First-principles data

formula; space group; system; functional; remark; result
Y3PtPd2In3; P-62m, No. 189; -; DFT (PBEsol); -; density of states within about 0.2 eV of the Fermi energy 0.746 states/eV per atom
InGaTe; -; film with its surfaces parallel to the (11-20) planes, approximately 8 Å thick, with Sc on the outermost In sites; optB88-vdW; -; computed bandgap energy 0.0 eV
La6NSe3S2; C2/m; (010) surface, 12.3 Å film; DFT (r2SCAN); -; density of states within about 0.2 eV of the Fermi energy 0.506 states/eV per atom
GaAl4PAs4; Imm2, No. 44; (100) face, 8.0 Å thick film; r²SCAN+D4; doubtful: it includes the strain energy of another functional's geometry; surface energy 1.0 J m⁻²
Hf3MoRu2; -; film with its surfaces parallel to the (110) planes, approximately 11 Å thick, with Fe on the outermost Ru sites; DFT (r2SCAN); doubtful; net magnetic moment μ 0.4 Bohr magnetons per atom
SrPtGa3; I4mm, No. 107; Zn_Pt, on 1 of 5 sublattice sites; DFT (r2SCAN); -; density of states within about 0.4 eV of the Fermi energy 0.383 states/eV per atom
Ta4B7P; P6/mmm, No. 191; dopants far apart; OFR2; doubtful: it includes the strain energy of another functional's geometry; pair interaction energy (negative = attractive) -1.260 eV
Zr3SSe4Te; P3m1; P substituting for S, 1 in 4; r²SCAN+rVV10; doubtful: the average over energy may be far from the value at the Fermi level itself, and can even change the other way; density of states within about 0.4 eV of the Fermi energy 0.116 states/eV per atom
Mn2FeAs; F-43m, No. 216; (110) face, 6.0 Å thick film; DFT (r2SCAN); doubtful; workfunction 4.3 eV
Au2Sn3; P6_3/mmc, No. 194; (0001) face, 13.1 Å thick film; DFT (PBEsol); -; surface energy 0.6 J m⁻²
Sc3Se2S; Immm, No. 71; -; DFT (r2SCAN); -; volume per atom 20 A^3/atom
Zn3S2Te; P3m1, No. 156; (11-20) face, 4.0 Å thick film; hybrid DFT (HSE06); -; "average nearest-neighbor distance 2.316 Å; distance between the top and bottom atomic planes of the slab 2.951 Å; minimum interatomic distance 2.257 Å"